At the r2SCAN level, YGaI (No. 164) shows a Q$_{LSP}$ (−ε′/ε″) at 633 nm of 0.00, a reflectivity R(λ = 633 nm) of 46 % and a visible light transmission (VLT) at 10 nm film thickness of 37 %.